Calculated properties

We ran DFT-LDA on the (001) surface of Au2Al (space group I41/amd) (22.8 Å film) and found that its electronic density of states near the Fermi level (within about 0.2 eV) is 0.317 states/eV per atom. When cubic Ni3 Sb1(111) (space group Pm-3m) (6.4 Å film) is calculated with TM (remark: doubtful: the average over energy may be far from the value at the Fermi level itself, and can even change the other way), the electronic density of states near the Fermi level (within about 0.2 eV) is 0.818 states/eV per atom. When rhombohedral Cu3 Ir2 (space group R-3m) is calculated with HSE, the electronic density of states near the Fermi level (within about 0.2 eV) is 0.447 states/eV per atom. When tetragonal La1 Pd2 Sc1(110) (space group P4/mmm) (11.9 Å film) is calculated with HSE, the electronic density of states near the Fermi level (within about 0.2 eV) is 0.639 states/eV per atom. When a (001) film of Ca3 Ga1 In1 (about 8 Å thick ({110} on the underlying tetragonal axes), with Li for the outermost Ca) is calculated with HSE, the electronic density of states near the Fermi level (within about 0.2 eV) is 0.340 states/eV per atom. When tetragonal Mo1 N2 W2 Zr1(110) (space group P4mm) (6.4 Å film) is calculated with HSE12+SOC, the electronic density of states near the Fermi level (within about 0.2 eV) is 0.401 states/eV per atom. We ran r²SCAN on tetragonal Cu1 Mo1(110) (space group P4/mmm) (9.1 Å film) and found that its electronic density of states near the Fermi level (within about 0.2 eV) is 1.149 states/eV per atom. When the (11-20) surface of Ir3Co4 (space group R3m) (6.6 Å film) is calculated with BEEF-vdW, the electronic density of states near the Fermi level (within about 0.2 eV) is 1.309 states/eV per atom, the degree of spin polarisation around E$_F$ is -24.89 % and the highest spin moment of any atom is 1.849 μ_B. We ran r²SCAN on orthorhombic S1 Sb1 Sc2(100) (space group Pnma) (9.9 Å film) and found that its electronic density of states near the Fermi level (within about 0.2 eV) is 0.487 states/eV per atom. We ran HSE on the (110) surface of Mg5IrPd4 (space group P4/mmm) (9.0 Å film) (remark: doubtful) and found that its electronic density of states near the Fermi level (within about 0.2 eV) is 0.324 states/eV per atom. We ran vdW-DF-cx on cubic Co1 Mn3(110) (space group Fm-3m) (7.9 Å film) and found that its electronic density of states near the Fermi level (within about 0.2 eV) is 1.144 states/eV per atom, its degree of spin polarisation around E$_F$ is -13.59 % and its highest spin moment of any atom is 3.916 μ_B. We ran r²SCAN+SOC on tetragonal P1 Pd1 Sr1(100) (space group I4$_1$md) (6.3 Å film) and found that its electronic density of states near the Fermi level (within about 0.2 eV) is 0.685 states/eV per atom. We ran r²SCAN+SOC on tetragonal Ag1 Mg1 Sn1 (space group I4/mmm) (remark: doubtful) and found that its electronic density of states near the Fermi level (within about 0.2 eV) is 0.364 states/eV per atom. We ran GGA-PBEsol on a (101) film of Cu5 Ta1 (about 10 Å thick ({301} on the underlying tetragonal axes)) and found that its electronic density of states near the Fermi level (within about 0.2 eV) is 0.456 states/eV per atom. When tetragonal C1 N4 Sc5 (space group I4/m) is calculated with r²SCAN, the electronic density of states near the Fermi level (within about 0.2 eV) is 0.287 states/eV per atom. When tetragonal Np1 Os2 Si2(100) (space group I4/mmm) (4.1 Å film) is calculated with r²SCAN (remark: doubtful), the electronic density of states near the Fermi level (within about 0.2 eV) is 0.707 states/eV per atom, the degree of spin polarisation around E$_F$ is 20.51 % and the highest spin moment of any atom is 3.499 μ_B.